DFT results

r²SCAN on r²SCAN+rVV10 geometries gives the reaction Si-O + H2O → Si-OH + H-O of one molecule with one Si-O bond in amorphous carbon-doped silicon oxide (SiCOH) with a methyl/Si molar ratio of unity (represented by Si$_{22}$C$_{22}$O$_{33}$H$_{66}$) (lowest identified by screening such bonds) (remark: barely checked against measurements; the glass is a bond-switching model; probably about 0.2 eV too low, to judge by coupled cluster on molecules) a barrier height ΔE‡ relative to the infinitely separated molecule and glass of 1.19 eV.
r²SCAN+rVV10 gives the reaction [C4H9S]* + MoO2Cl2 → Cl* + [C4H9S]MoO2Cl at a full inhibitor layer of butanethiol (bound by BuSH + OH* → C4H9S* + H2O; 3.3 per nm²) on amorphous HfO$_2$ with 6.7 OH/nm² (simulation cell cross-section 1.19 nm²) (remark: not checked against measurements; from a constrained structure, not a true saddle; one patch of a glass that a learned potential made; the constraint may raise the top; the products lie above the transition state) an E$_{TS}$ relative to the separated reactants of -0.71 eV.
optB88-vdW//r²SCAN+rVV10 gives the reaction MoCl5 → MoCl4* + Cl* at a full inhibitor layer of aniline (bound by aniline + OH* → C6H6N* + H2O; 2.3 per nm²) on hydroxylated ZrO$_2$($\bar{1}$11) in the monoclinic phase, with 4.5 bridging OH/nm² (simulation cell cross-section 1.33 nm²) (remark: not checked against measurements; an unconfirmed saddle; other bonds change too) an E$_{TS}$ relative to the separated reactants of -1.77 eV, an activation barrier relative to the adsorbed state of 0.08 eV and a ΔE$_{TS}$, inhibited minus uninhibited surface, each at its best site of 0.95 eV.
rev-vdW-DF2//r²SCAN+rVV10 predicts that the reaction [C5H9O2]* + HfCl4 → Cl* + [C5H9O2]HfCl3* at a full inhibitor layer of pivalic acid (bound by tBuCOOH → C5H9O2* + ½ H2; 3.4 per nm²) on Cu (111), bare (simulation cell cross-section 1.48 nm²) (remark: not checked against measurements; the top may be a constrained point on the way into the layer) has an E$_{TS}$ relative to the separated reactants of 0.52 eV.
r²SCAN+rVV10 gives the reaction HfCl4 → HfCl4* (between the inhibitors) at a full inhibitor layer of aniline (bound by aniline + OH* → C6H6N* + H2O; 3.6 per nm²) on wurtzite CoO(0001) with 5.7 bridging OH per nm² (a model of native cobalt oxide) (simulation cell cross-section 1.40 nm²) (remark: not checked against measurements; a lower path may exist; the top may be a constrained point on the way into the layer) an E$_{TS}$ relative to the separated reactants of -0.67 eV and an activation barrier relative to the adsorbed state of 1.81 eV.
rev-vdW-DF2//r²SCAN+rVV10 predicts that the reaction Hf(NMe2)4 → C8H23HfN4* + H* (by C-H scission; Hf(NMe2)4 = tetrakis(dimethylamido)hafnium) at a full inhibitor layer of butylphosphonic acid (bound by BuPO3H2 → PC4H10O3* + ½ H2; 5.7 per nm²) on Ru (0001), bare (simulation cell cross-section 1.57 nm²) (remark: not checked against measurements; a surface atom is drawn up, over an unknown barrier; from a constrained structure, not a true saddle; its electronic state is in doubt; the reference layer relaxed to a lower form) has an E$_{TS}$ relative to the separated reactants of 8.36 eV, an activation barrier relative to the adsorbed state of 8.92 eV and a ΔE$_{TS}$, inhibited minus uninhibited surface, each at its best site of 11.19 eV.
HSE06-D3(BJ)//r²SCAN+rVV10 gives the reaction [C6H6N]* + MoCl5 → Cl* + [C6H6N]MoCl4 at a full inhibitor layer of aniline (bound by aniline + OH* → C6H6N* + H2O; 4.5 per nm²), less one molecule per cell, on amorphous Al$_2$O$_3$ with 7.2 OH/nm² (simulation cell cross-section 1.11 nm²) (remark: not checked against measurements; from a constrained structure, not a true saddle; one patch of a glass that a learned potential made; the slab has a lower form) an E$_{TS}$ relative to the separated reactants of -0.68 eV and an activation barrier relative to the adsorbed state of 0.06 eV.
rev-vdW-DF2//r²SCAN+rVV10 gives the reaction O-[C3H9Si]* + Ru(EtCp)(dmpd) → O-Ru(EtCp)* + [C3H9Si]dmpd (Ru(EtCp)(dmpd) = (2,4-dimethylpentadienyl)(ethylcyclopentadienyl)ruthenium) at a full inhibitor layer of (dimethylamino)trimethylsilane (bound by SiMe3(NMe2) + H* → SiC3H9* + C2H7N; 2.8 per nm²) on amorphous SiO2 with 4.1 OH per nm² (1.45 nm² cell) (remark: not checked against measurements; from a constrained structure, not a true saddle; one patch of a glass that a learned potential made; the slab has a lower form) an E$_{TS}$ relative to the separated reactants of 3.58 eV and an activation barrier relative to the adsorbed state of 4.05 eV.
optB88-vdW//r²SCAN+rVV10 predicts that the reaction [C2H3O2]* + MoO2Cl2 → Cl* + [C2H3O2]MoO2Cl at a full inhibitor layer of acetic acid (bound by AcOH + NH2* → C2H3O2* + NH3; 4.3 per nm²), less one molecule per cell, on amorphous Si$_3$N$_4$ with 4.3 NH$_2$ and 4.3 NH per 100 Å² of surface (simulation cell cross-section 1.16 nm²) (remark: not checked against measurements; from a constrained structure, not a true saddle; its edge-sharing tetrahedra may be unusually reactive; one patch of a glass that a learned potential made; the slab has a lower form) has an E$_{TS}$ relative to the separated reactants of 0.53 eV and an activation barrier relative to the adsorbed state of 1.82 eV.
PBE0-D3(BJ) on r²SCAN+rVV10 geometries gives the reaction Si-C + H2O → Si-OH + H-C of one molecule with one Si-C bond in amorphous SiOCN with 11% H (modelled as Si40O40N18C10H14) (at one 1.88 Å bond picked as typical, with the attacked Si bonded to 2 O, 1 N and 1 C, and the leaving C to 2 H and 2 Si at angles of 106°, 106° and 129° to the bond) (remark: barely checked against measurements; the glass is a bond-switching model; probably about 0.2 eV too low, to judge by coupled cluster on molecules) a barrier height ΔE‡ relative to the infinitely separated molecule and glass of 1.74 eV and an activation energy E$_a$ from the lowest-energy pre-reaction state at the bond of 2.08 eV.
rev-vdW-DF2//r²SCAN+rVV10 predicts that the reaction Mo(cht)(CO)3 → Mo(cht)(CO)2* + CO* (Mo(cht)(CO)3 = tricarbonyl(cycloheptatriene)molybdenum) at a full inhibitor layer of pyridine (bound by pyridine → C5H4N* + ½ H2; 4.6 per nm²), less one molecule per cell, on Mo (110), bare (simulation cell cross-section 1.54 nm²) (remark: not checked against measurements; from a constrained structure, not a true saddle; the inhibitors move aside, over an unknown barrier; the top may be a constrained point on the way into the layer) has an E$_{TS}$ relative to the separated reactants of 0.92 eV and a ΔE$_{TS}$, inhibited minus uninhibited surface, each at its best site of 5.86 eV.
optB88-vdW//r²SCAN+rVV10 gives the reaction [CHO2]* + Ru(tmm)(CO)3 → [CHO2]Ru(tmm)(CO)2* + CO (Ru(tmm)(CO)3 = tricarbonyl(trimethylenemethane)ruthenium) at a full inhibitor layer of HCOOH (bound by HCOOH → CHO2* + ½ H2; 5.6 per nm²), less one molecule per cell, on bare TiN(100) (1.78 nm² cell) (remark: not checked against measurements) an E$_{TS}$ relative to the separated reactants of 0.78 eV, an activation barrier relative to the adsorbed state of 1.87 eV, a ΔE$_{rxn}$ (separated reactants → adsorbed products) of 0.48 eV and a reaction energy including product desorption, relative to the separated reactants of 1.03 eV.
PBE0-D3(BJ) on r²SCAN+rVV10 geometries gives the reaction Si-O + HF → Si-F + H-O of one molecule with one Si-O bond in glassy MgSiO$_3$ (reaction at Si in 4-fold O coordination, cleaving a representative 1.7 Å bond to O that is linked to 2 Si and 1 Mg at 110° and 111° to the cleaved bond) (remark: barely checked against measurements; a learned potential made the glass; other bonds change too; probably about 0.2 eV too low, to judge by coupled cluster on molecules; the search is unsure in glasses with a metal) a barrier height ΔE‡ relative to the infinitely separated molecule and glass of 1.60 eV and an activation energy E$_a$ from the lowest-energy pre-reaction state at the bond of 0.24 eV.
r²SCAN+rVV10 predicts that the reaction Ru(tmm)(CO)3 → Ru(tmm)(CO)2* + CO* (Ru(tmm)(CO)3 = tricarbonyl(trimethylenemethane)ruthenium) at a full inhibitor layer of butanal (bound by butanal → C4H7O* + ½ H2; 4.0 per nm²) on W (110), bare (simulation cell cross-section 1.48 nm²) (remark: not checked against measurements; the inhibitors move aside, over an unknown barrier) has an E$_{TS}$ relative to the separated reactants of 0.77 eV, an activation barrier relative to the adsorbed state of 1.21 eV, a ΔE$_{TS}$, inhibited minus uninhibited surface, each at its best site of 6.50 eV and a ΔE$_{rxn}$ (separated reactants → adsorbed products) of -0.22 eV.
r²SCAN+rVV10 predicts that the reaction Si-N + NH3 → Si-NH2 + H-N of one molecule with one Si-N bond in glassy Si$_2$N$_2$O (scission of a representative 1.75 Å bond, with 4 N around the attacked silicon and 3 Si around the leaving nitrogen, whose other bonds lie 90° and 151° from it) (remark: barely checked against measurements; a learned potential made the glass; other bonds change too; probably about 0.2 eV too low, to judge by coupled cluster on molecules; the highest of 2 saddles; leaves out any barrier to the bond's final parting) has a barrier height ΔE‡ relative to the infinitely separated molecule and glass of 2.97 eV.
rev-vdW-DF2 on r²SCAN+rVV10 geometries gives the reaction Si-N + HF → Si-F + H-N of one molecule with one Si-N bond in amorphous SiCN:H dielectric whose H atomic fraction is 21% (represented by Si$_{46}$N$_{32}$C$_{26}$H$_{28}$) (for a single 1.79 Å bond selected for a low-lying final state, target Si attached to 1 H and 3 N, leaving N 3-fold coordinated by Si at 89° and 120° to the bond) (remark: barely checked against measurements; the glass is a bond-switching model; this glass's gap and easiest reactions may be those of defects; probably about 0.2 eV too low, to judge by coupled cluster on molecules; the highest of 2 saddles) a barrier height ΔE‡ relative to the infinitely separated molecule and glass of 0.25 eV and an activation energy E$_a$ from the lowest-energy pre-reaction state at the bond of 0.89 eV.
RPBE//r²SCAN+rVV10 gives the etch step *NH + HCl(g) → Cl (on 1 Zr) + *NH-H (HCl splitting its H-Cl bond; once the site has reacted with 1 HCl) on bare ZrN(100) (1.36 nm² cell) (remark: not checked against measurements; a barrierless path may exist) a transition state energy with respect to the separated reactants of 0.19 eV and an activation energy of the reverse reaction of 2.00 eV.
rev-vdW-DF2 on r²SCAN+rVV10 geometries predicts that the reaction Si-Si + HCl → Si-Cl + H-Si of one molecule with one Si-Si bond in a-SiC:H (42 at.% H, Si$_{40}$C$_{44}$H$_{60}$) (lowest identified by screening such bonds) (remark: barely checked against measurements; the glass is a bond-switching model; probably about 0.2 eV too low, to judge by coupled cluster on molecules) has a barrier height ΔE‡ relative to the infinitely separated molecule and glass of 0.29 eV.
rev-vdW-DF2//r²SCAN+rVV10 predicts that the reaction HfCp(OMe)3 → HfC8H14O3(H)* (in which the surface's O-H bond parts, with what it took from the surface in brackets; HfCp(OMe)3 = (cyclopentadienyl)trimethoxohafnium) on amorphous Ta2O5 with 4.7 OH per nm² (1.27 nm² cell) (remark: r2SCAN+rVV10 missed its lab check on barriers; from a constrained structure, not a true saddle; one patch of a glass that a learned potential made; the slab has a lower form) has an E$_{TS}$ relative to the separated reactants of -1.85 eV.
r²SCAN+rVV10 gives the reaction Al-O + NH3 → Al-NH2 + H-O of one molecule with one Al-O bond in amorphous HfAl2O5 (at one 1.8 Å bond picked for a low transition state, with the attacked Al bonded to 4 O, and the leaving O to 3 Al at angles of 120° and 131° to the bond) (remark: barely checked against measurements; a learned potential made the glass; other bonds change too; probably about 0.2 eV too low, to judge by coupled cluster on molecules; the search is unsure in glasses with a metal; includes a lasting rearrangement of the glass) a barrier height ΔE‡ relative to the infinitely separated molecule and glass of 0.57 eV.
r²SCAN+rVV10 predicts that the reaction Si-O + H2O → Si-OH + H-O of one molecule with one Si-O bond in BPSG with an atomic ratio B:P:Si = 3:2:14 (modeled as Si$_{28}$B$_6$P$_4$O$_{75}$) (one 1.65 Å bond screened for low product energy, nearest neighbours 4 O for the attacked Si and 1 P plus 1 Si for the leaving O, whose bond angle is 137°) (remark: barely checked against measurements; the glass is a bond-switching model; probably about 0.2 eV too low, to judge by coupled cluster on molecules) has a barrier height ΔE‡ relative to the infinitely separated molecule and glass of 0.66 eV and an activation energy E$_a$ from the lowest-energy pre-reaction state at the bond of 0.73 eV.
rev-vdW-DF2 on r²SCAN+rVV10 geometries gives the reaction Si-O + HF → Si-F + H-O of one molecule with one Si-O bond in Si$_{42}$C$_{10}$O$_{64}$ model of amorphous silicon oxycarbide containing 9 at.% carbon and no hydrogen (scissile bond of 1.7 Å chosen to give a low-energy transition structure, attacked Si center bearing 3 O and 1 C, departing O 2-fold coordinated by Si with a bond angle of 125°) (remark: barely checked against measurements; the glass is a bond-switching model; probably about 0.2 eV too low, to judge by coupled cluster on molecules) a barrier height ΔE‡ relative to the infinitely separated molecule and glass of 0.07 eV and an activation energy E$_a$ from the lowest-energy pre-reaction state at the bond of 0.41 eV.
rev-vdW-DF2//r²SCAN+rVV10 gives the reaction O-[C3H9Si]* + Ru(EtCp)2 → O-Ru(EtCp)* + [C3H9Si]EtCp (Ru(EtCp)2 = bis(ethylcyclopentadienyl)ruthenium) at a full inhibitor layer of (dimethylamino)trimethylsilane (bound by SiMe3(NMe2) + H* → SiC3H9* + C2H7N; 3.4 per nm²) on amorphous TiO$_2$ with 4.1 OH/nm² (simulation cell cross-section 1.46 nm²) (remark: not checked against measurements; a higher saddle may lie on the way; one patch of a glass that a learned potential made) an E$_{TS}$ relative to the separated reactants of 3.44 eV and an activation barrier relative to the adsorbed state of 4.10 eV.